- Ag1 Mn2 Te4 in Fd-3m: r2SCAN+rVV10 electrons per atom (filled shells, Te 5p) 4.6, band centre from the Fermi level (filled shells, Te 5p) -2.96 eV
- La2 N1 Sn1 Sr1 in P4/mmm: r2SCAN+rVV10 electrons per atom (filled shells, La 5d) 1.9, band centre from the Fermi level (filled shells, La 5d) -2.22 eV, electrons per atom (filled shells, La 4f) 0.2, band centre from the Fermi level (filled shells, La 4f) -2.19 eV, electrons per atom (filled shells, Sn 5s) 1.5, band centre from the Fermi level (filled shells, Sn 5s) -7.26 eV
- Co2 Ge1 Mn4 Si1 in P-4m2: r2SCAN electrons per atom (filled shells, Mn 3d) 5.8, band centre from the Fermi level (filled shells, Mn 3d) -3.12 eV, electrons per atom (filled shells, Co 3d) 8.0, band centre from the Fermi level (filled shells, Co 3d) -2.12 eV, electrons per atom (filled shells, Ge 4s) 1.5, band centre from the Fermi level (filled shells, Ge 4s) -10.13 eV
- Bi1 Mg2 Sn1 in P4/mmm: r2SCAN+rVV10 electrons per atom (filled shells, Sn 5s) 1.8, band centre from the Fermi level (filled shells, Sn 5s) -7.13 eV, electrons per atom (filled shells, Sn 5p) 3.3, band centre from the Fermi level (filled shells, Sn 5p) -2.90 eV, electrons per atom (filled shells, Bi 6s) 1.9, band centre from the Fermi level (filled shells, Bi 6s) -11.31 eV
- Ni4 Sc3 Sn2 in P-3m1: r2SCAN electrons per atom (filled shells, Sn 5p) 3.3, band centre from the Fermi level (filled shells, Sn 5p) -3.50 eV
- Pt1 Te4 Y5 in I4/mmm: r2SCAN+rVV10 electrons per atom (filled shells, Te 5p) 4.5, band centre from the Fermi level (filled shells, Te 5p) -4.19 eV
- Al9 La1 Ni2 in I4₁/amd: r2SCAN electrons per atom (filled shells, La 5d) 2.4, band centre from the Fermi level (filled shells, La 5d) -2.76 eV, electrons per atom (filled shells, La 4f) 0.2, band centre from the Fermi level (filled shells, La 4f) -1.38 eV, electrons per atom (filled shells, Ni 3d) 8.9, band centre from the Fermi level (filled shells, Ni 3d) -2.72 eV
- Au1 Cu3 Ga4 Y2 in P-4m2: r2SCAN electrons per atom (filled shells, Y 4d) 2.1, band centre from the Fermi level (filled shells, Y 4d) -2.33 eV, electrons per atom (filled shells, Cu 3d) 9.7, band centre from the Fermi level (filled shells, Cu 3d) -3.42 eV, electrons per atom (filled shells, Au 5d) 9.5, band centre from the Fermi level (filled shells, Au 5d) -5.33 eV
- Rb4SnBr6 in R-3c: r2SCAN+rVV10 electrons per atom (filled shells, Rb 4p) 6.0, band centre from the valence band top (filled shells, Rb 4p) -10.22 eV, electrons per atom (filled shells, Sn 5s) 1.9, band centre from the valence band top (filled shells, Sn 5s) -4.87 eV, electrons per atom (filled shells, Sn 5p) 1.5, electrons per atom (filled shells, Br 4p) 5.6
- Li1 Pa5 S8 in C2: r2SCAN electrons per atom (filled shells, Pa 6d) 2.6, electrons per atom (filled shells, Pa 5f) 1.9, band centre from the Fermi level (filled shells, Pa 5f) -1.25 eV, electrons per atom (filled shells, S 3p) 4.3, band centre from the Fermi level (filled shells, S 3p) -4.71 eV
- Fe1 Np1 O4 in P2₁/c: r2SCAN+U electrons per atom (filled shells, O 2p) 4.6, band centre from the valence band top (filled shells, O 2p) -3.81 eV
- La2RhPt in Amm2: r2SCAN electrons per atom (filled shells, La 5d) 2.1, band centre from the Fermi level (filled shells, La 5d) -2.53 eV, electrons per atom (filled shells, La 4f) 0.2, band centre from the Fermi level (filled shells, La 4f) -2.19 eV, electrons per atom (filled shells, Rh 4d) 8.4, band centre from the Fermi level (filled shells, Rh 4d) -2.16 eV
- Ba2 In1 Pt3 Sn4 in P-4m2: r2SCAN electrons per atom (filled shells, Ba 5p) 6.0, band centre from the Fermi level (filled shells, Ba 5p) -13.49 eV, electrons per atom (filled shells, Pt 5d) 9.2, band centre from the Fermi level (filled shells, Pt 5d) -3.14 eV, electrons per atom (filled shells, In 5s) 1.2, band centre from the Fermi level (filled shells, In 5s) -6.01 eV
- Y3Ni2Sn3 in Cmcm: r2SCAN electrons per atom (filled shells, Y 4d) 2.1, band centre from the Fermi level (filled shells, Y 4d) -2.22 eV, electrons per atom (filled shells, Ni 3d) 8.9, band centre from the Fermi level (filled shells, Ni 3d) -1.83 eV, electrons per atom (filled shells, Sn 5s) 1.4, band centre from the Fermi level (filled shells, Sn 5s) -7.84 eV
- CaCuZn2 in R3m: r2SCAN electrons per atom (filled shells, Cu 3d) 9.8, band centre from the Fermi level (filled shells, Cu 3d) -3.21 eV, electrons per atom (filled shells, Zn 3d) 10, band centre from the Fermi level (filled shells, Zn 3d) -7.48 eV
- ordered ScTe₀.₅Se₀.₅ in P6₃/mmc: r2SCAN electrons per atom (filled shells, Sc 3d) 2.0, band centre from the Fermi level (filled shells, Sc 3d) -2.88 eV, electrons per atom (filled shells, Te 5s) 1.7, band centre from the Fermi level (filled shells, Te 5s) -12.60 eV, electrons per atom (filled shells, Te 5p) 4.7, band centre from the Fermi level (filled shells, Te 5p) -4.20 eV
- Li2C2 in Immm: r2SCAN electrons per atom (filled shells, C 2p) 3.3, band centre from the valence band top (filled shells, C 2p) -1.60 eV
- Al4 Cu1 In1 S8 in R3m: r2SCAN electrons per atom (filled shells, S 3p) 4.7, band centre from the valence band top (filled shells, S 3p) -3.48 eV
- Pd1 Pt1 V2 in Cmmm: r2SCAN electrons per atom (filled shells, V 3d) 3.8, band centre from the Fermi level (filled shells, V 3d) -1.77 eV, electrons per atom (filled shells, Pd 4d) 9.2, band centre from the Fermi level (filled shells, Pd 4d) -3.94 eV, electrons per atom (filled shells, Pt 5d) 8.9, band centre from the Fermi level (filled shells, Pt 5d) -4.27 eV
- tetragonal NiZn: r2SCAN electrons per atom (filled shells, Ni 3d) 9.1, band centre from the Fermi level (filled shells, Ni 3d) -1.85 eV, electrons per atom (filled shells, Zn 3d) 10, band centre from the Fermi level (filled shells, Zn 3d) -7.47 eV
- Cu4 Nd1 P2 in Pnnm: r2SCAN electrons per atom (filled shells, Nd 5d) 2.5, band centre from the Fermi level (filled shells, Nd 5d) -3.53 eV, electrons per atom (filled shells, Cu 3d) 9.7, band centre from the Fermi level (filled shells, Cu 3d) -3.49 eV, electrons per atom (filled shells, P 3p) 4.1, band centre from the Fermi level (filled shells, P 3p) -4.36 eV
- ScHfRhGa in P4mm: r2SCAN electrons per atom (filled shells, Ga 4s) 1.2, band centre from the Fermi level (filled shells, Ga 4s) -7.03 eV, electrons per atom (filled shells, Ga 4p) 2.4, band centre from the Fermi level (filled shells, Ga 4p) -3.02 eV
- TlLa2NpO8 in P2/m: r2SCAN electrons per atom (filled shells, Tl 6s) 0.9, band centre from the valence band top (filled shells, Tl 6s) -4.91 eV, electrons per atom (filled shells, Tl 6p) 0.6, band centre from the valence band top (filled shells, Tl 6p) -2.78 eV, electrons per atom (filled shells, La 5d) 1.1, band centre from the valence band top (filled shells, La 5d) -2.60 eV
- Ge4 Ni4 Y3 in Immm: r2SCAN electrons per atom (filled shells, Y 4d) 2.2, band centre from the Fermi level (filled shells, Y 4d) -2.71 eV, electrons per atom (filled shells, Ni 3d) 8.9, band centre from the Fermi level (filled shells, Ni 3d) -1.84 eV, electrons per atom (filled shells, Ge 4s) 1.4, band centre from the Fermi level (filled shells, Ge 4s) -9.00 eV